Simulation summary

[r2SCAN meta-GGA] rock-salt hafnium(III) nitride (space group Fm-3m, No. 225): density of states within about 0.4 eV of the Fermi level = 0.294 states/eV per atom
[r2SCAN+rVV10] CdF2 (cadmium difluoride), 2D slab: electron affinity = 4.76 eV